Within MACE-MPA-0 (machine-learned potential), PdPtSe4 [P21/c] (remark: doubtful: the cell and its end members may not have kept one structure) is found to have a mixing energy relative to PdSe2 and PtSe2 in the Pbca structure of -3.095 meV atom⁻¹.